A free-standing 2.98 nm thick (0001) film of WC in P-6m2 (21-atomic-layer slab, W termination on both surfaces, 300 K, current ∥ [11-20], atomic-sphere projection) was studied in r²SCAN, where its proportion of the total ballistic conductance G_bal in atomic plane 7 from the top (a plane of tungsten) equals 5.8 %, its proportion of the total ballistic conductance G_bal in atomic plane 8 from the top (a plane of carbon) equals 1.0 %, its proportion of the total ballistic conductance G_bal in atomic plane 9 from the top (a plane of tungsten) equals 6.0 %, its proportion of the total ballistic conductance G_bal in atomic plane 10 from the top (a plane of carbon) equals 1.1 % and its proportion of the total ballistic conductance G_bal in atomic plane 11 from the top (a plane of tungsten) equals 6.2 %.
Within optB86b-vdW, a 5-layer stack of WSe2 in AbA BcB AbA BcB CbC stacking (atomic planes listed from the bottom, A/B/C for anions and a/b/c for cations) (remark: not checked against measurements) is found to have a lattice constant (fixed at the monolayer value) of 3.297 Å, an Eb per interface of 24.98 meV/Å^2, a potential step (top vacuum minus bottom vacuum) of -50.8 mV and an out-of-plane dipole moment per unit area P_2D (positive upward) of -0.450 pC/m.
Within transition-state theory on r²SCAN+rVV10, the reaction HfCp2Me2 → Hf(C5H5)2Me* + Me* (HfCp2Me2 = bis(cyclopentadienyl)dimethylhafnium) on bare W(110) surface (surface cell area 1.13 nm², p = 10 Pa) (remark: this method missed its lab check on sticking probabilities) is found to have a log10 of the back-reaction rate constant in s⁻¹ at 250 °C of 4.6.
the formation of Pt(NH2)2Cl2(CO)2 from PtCl2(CO)2 and N2H4 by gas-phase oxidative addition was studied in ωB97X-D3(BJ), where its ΔrS(298 K, 1 bar) equals -165.7 J/(mol K) and its zero-point energy correction to the reaction enthalpy equals -2.3 kJ/mol.